DFT results

[RPBE+D4] interstitial B at the coincidence interface of Al-terminated θ-CuAl2(001) with two sheets of graphene, one solute atom in 1.08 nm², cells matched 3:20 at the surfaces, in-plane twist 15°, graphene strains 3.5% and -0.4% (remark: not checked against measurements; an idealized interface, with no sites tried inside the graphene): segregation energy at the most stable site, relative to an interstitial site in bulk CuAl2 (negative = favourable) = 0.06 eV
[RPBE] interstitial F at the metastable form of the Σ5 (310)[001] symmetric tilt grain boundary in θ-CuAl2, one solute atom per 0.91 nm² (remark: not checked against measurements): segregation energy at the most stable site, relative to an interstitial site in bulk CuAl2 (negative = favourable) = -0.66 eV
[DFT-r2SCAN] interstitial C at the coincidence interface of Al-terminated θ-CuAl2(001) with TiN(001), most stable interstitial site, one solute atom per 0.72 nm², matched at 1:4 surface cells, rotated by 0°, TiN strained by 0.3% and 0.3% (remark: not checked against measurements; an idealized interface, with no sites tried inside the TiN): E_seg relative to a bulk CuAl2 interstitial site (negative = bound) = 0.12 eV
[DFT-r2SCAN] interstitial H at the metastable form of the coincidence interface of Al-terminated θ-CuAl2(001) with N-terminated WC-type TaN(0001), most stable interstitial site, one solute atom per 1.08 nm², matched at 3:15 surface cells, rotated by 15°, TaN strained by 0.1% and -3.7% (remark: not checked against measurements; an idealized interface, with no sites tried inside the TaN; the clean interface may be only metastable; a lower structure may exist): E_seg relative to a bulk CuAl2 interstitial site (negative = bound) = -0.50 eV
[DFT-r2SCAN] interstitial H at the coincidence interface of Al-terminated θ-CuAl2(001) with O-terminated α-quartz SiO2(0001), one solute atom per 1.08 nm², matched at 3:5 surface cells, rotated by 15°, SiO2 strained by 3.5% and -0.4% (remark: not checked against measurements; an idealized interface, with no sites tried inside the SiO2; the partner has distorted): segregation energy at the most stable site, relative to an interstitial site in bulk CuAl2 (negative = favourable) = -0.73 eV